formula; symmetry; case; functional; remark; result
Cd2AsBr; P-6m2; -; DFT (PBEsol); -; heat of formation -0.2 eV atom⁻¹
Ti4CoAlN2; P-6m2; -1.5% uniaxial strain along [0001]; DFT (r2SCAN); -; average transverse strain 0.358 %
A15 V₃Pb; No. 223; [111] axis strained uniaxially by -1.6%; LDA (VWN); -; D(E) averaged from about 0.2 eV below to about 0.2 eV above E_F 1.391 states/eV per atom
NbWCr₂N₂; No. 99; -; DFT (PBE); -; "D(E) averaged from about 0.4 eV below to about 0.4 eV above E_F 0.456 states/eV per atom; relative energy vs. the P4/nmm ordering with 50% heteroatomic pairs -1.161 meV per atom"
NbCu; No. 166; -; DFT (PBE); -; volume per atom 16 Å³/atom
triclinic CaGe₂O₅; -; [010] axis strained uniaxially by -1.5%; DFT (r2SCAN); -; effective mass of electrons 0.35 mₑ
2H-SiC; P63mc; +1.5% shear strain between [1-100] and [0001]; MEAM (force field); -; "strain-induced change in total energy 0.757 meV per atom; τ 1.554 GPa"
MgZnO2; P-4m2; -; DFT (PBEsol); -; "lattice parameter a 3.252 angstrom; unit cell dimension c 4.482 angstrom; crystallographic density D_x 4.264 g/cc; average nearest-neighbour interatomic distance 1.971 angstrom; min. NN distance for Zn 1.982 angstrom"
B2 NiGa; No. 221; -; DFT (r2SCAN); -; "D(E) averaged from about 0.2 eV below to about 0.2 eV above E_F 0.407 states/eV per atom; mean Fermi speed 7.328 10⁵ m/s"
MoSeTe; No. 187; -; optB88-vdW; -; volume per atom 24 Å³/atom
CoAu₂Cu₃; No. 10; +0.5% biaxial strain parallel to (001); DFT (PBE); -; "lattice parameter a 4.635 angstrom; b-axis lattice constant 2.740 angstrom; unit cell dimension c 6.716 angstrom; crystallographic density D_x 12.70 g/cc; average nearest-neighbour interatomic distance 2.615 angstrom; d_min(Cu–first shell) 2.576 angstrom"
antimony trisulfide (Sb₂S₃); -; two-dimensional structure, using the Sb₂Se₃ cell parameters; DFT (PBE); -; theoretical bandgap energy 0.9 eV
Mg₂ZrHfO₆; No. 123; -; DFT (PBE); -; heat of formation -2.6 eV atom⁻¹
C₂Si₃; No. 160; -; DFT (PBE); -; heat of formation 0.5 eV atom⁻¹
sinoite (disilicon dinitride oxide); -; [010] axis strained uniaxially by -1.2%; DFT (PBE); without LO-TO splitting; highest optical phonon frequency at Γ 1038 1/cm
Nb2RuFe; P4/mmm; -; MACE-MPA-0 (machine-learned potential); without LO-TO splitting; highest optical phonon frequency at Γ 224 1/cm
yttrium chloride (YCl₃); -; two-dimensional structure, strained -1.5% along both in-plane axes; DFT (PBE); -; electron affinity 3.3 eV
Sc2InGaO6; R3; -2.25% biaxial strain in the (10-10) plane, other dimensions held; MACE-MPA-0 (machine-learned potential); -; "strain-induced change in total energy 14.50 meV per atom; average in-plane normal stress (+ tensile, − compressive) -9.170 GPa"
TlSe-type InTlTe₂; No. 140; -; DFT (PBEsol); -; heat of formation -0.3 eV atom⁻¹
CuAu-ordered AlInAs2; P-4m2; +1.6% uniaxial strain along [110]; DFT (PBE); -; effective mass of electrons 0.06 mₑ
CuZn2GaS4; I-42m; +2% uniaxial strain along [001], other dimensions held; DFT (PBEsol); -; wavenumber of the lowest-lying optical phonon at the Brillouin zone centre (negative if imaginary) 87.90 1/cm
PbCd₅S₂Se₄; No. 8; [010] axis strained uniaxially by -1.5%; DFT (PBEsol); -; theoretical bandgap energy 0.7 eV
Ca2InTaO6; P4/mmm; -; vdW-DF-cx; -; harmonic mean of the directional hole effective masses 0.633 mₑ
Cs₂Pb₂Br₃I₃; No. 65; -; DFT (PBEsol); doubtful; "relative permittivity ε_r (electronic contribution, averaged over directions) 5.426; n_avg (long-wavelength limit, mean over directions) 2.329"